Calculated properties

Within r2SCAN+rVV10, the (0001) surface of IrAl3 [P63/mmc] (11.6 Å film) (remark: doubtful: it includes the strain energy of another functional's geometry) is found to have a surface energy of 1.7 J/m².

BaPd$_{4}$Bi$_{2}$ [P4$_{2}$/mnm] was studied in vdW-DF3-opt2, where its density of states within about 0.4 eV of the Fermi level equals 0.568 states/eV per atom.

Within r2SCAN+D3(BJ), an ultrathin sheet of PtTe$_{2}$ [P6$_{3}$mc] (number of layers: 3) is found to have a mean distance to the nearest neighbour of 2.688 Å, a height between the outermost atoms of 14.22 Å and a mean spacing of the layers of 5.715 Å.

Within DFT (PBEsol), TaWMo$_{3}$ [I4mm] is found to have a density of states within about 0.4 eV of the Fermi level of 0.438 states/eV per atom, a shear modulus (Hill average) of 130.6 GPa, a Young's modulus (Hill average) of 338.4 GPa, an elastic constant C11 of 495.6 GPa, an elastic constant C12 of 169.2 GPa and an elastic constant C13 of 167.2 GPa.

Within DFT-LDA, MnCoTe$_{2}$ [P$\bar{4}$m2] (remark: doubtful: it includes the strain energy of another functional's geometry) is found to have a formation energy of 0.0 eV per atom.

Within DFT (PBEsol), CaSn$_{2}$Bi$_{2}$ [P2$_{1}$/m] (remark: doubtful: the k-mesh, or the interpolation on it, may be too coarse) is found to have a lattice constant a of 4.816 Å, a lattice constant b of 4.596 Å and a lattice constant c of 13.10 Å.

Sn$_{2}$GeS$_{2}$Se$_{4}$ [C2/m] was studied in HISS, where its theoretical band gap equals 1.3 eV.

Within DFT (PBEsol), Vac$_{\mathrm{Nb}}^{×}$ (next to 3 Nb and 5 Ru) in Nb$_{2}$Ru [P$\bar{3}$m1] (supercell of 54 atoms) is found to have a density of states within about 0.4 eV of the Fermi level of 0.636 states/eV per atom.

Within DFT (PBEsol), HfZr$_{3}$NbN$_{5}$ (110) [I4mm] (t$_{film}$ = 9.0 Å) is found to have a work function of 2.4 eV.

Within DFT (PBEsol), Bi$_{\mathrm{Zn}}$ in Tl$_{2}$ZnSnSe$_{4}$ [I$\bar{4}$2m] (substituted fraction x = 1/4) is found to have a substitution energy of 1.5 eV.

Within DFT-LDA, Se$_{\mathrm{S}}$ (site 4 of 6) in a sheet of Sb$_{3}$AsS$_{6}$ (substituted fraction x = 1/18) (remark: doubtful) is found to have an ionization energy of 5.5 eV.

BaMg$_{2}$PtAg [Fmm2] was studied in MACE-MPA-0 (machine-learned potential), where its volume equals 25 Å³ per atom.

ordered Ti$_{2}$Pt$_{2}$Al$_{0.5}$In$_{0.5}$Sb [I$\bar{4}$] was studied in PET-OMat-S+D3(BJ) (machine-learned potential), where its bulk modulus equals 148 GPa.

Vac$_{\mathrm{Pt}}^{×}$ (site 1 of 4) in Sr$_{3}$Pt$_{8}$Zn [Cm] (36-atom cell, μ$_{i}$ = μ$_{i}$(pure element)) was studied in DFT (PBEsol) (remark: doubtful: a reported test of magnetic order or of stability may not show what is said of it), where its formation energy equals 1.5 eV.

Within DFT (PBEsol), a (100)-oriented film of MnAu$_{3}$ (approximately 8 Å thick) is found to have a magnetic moment of 1.1 μB per atom.

Within r2SCAN meta-GGA, MgYSc$_{4}$Se$_{8}$ [R3m] is found to have a density of states within about 0.4 eV of the Fermi level of 0.539 states/eV per atom.